DFT results

1. Ti₅MnIr₆ intermetallic (space group P2/m), (001)-oriented surface, slab thickness = 19.8 Å: HISS (remark: not the ground state; doubtful: it includes the strain energy of another functional's geometry) surface energy 2.36 J/m²
2. SnSeTe (010) surface (space group Pnma), slab thickness = 6.0 Å: DFT-PBEsol surface energy 0.34 J/m²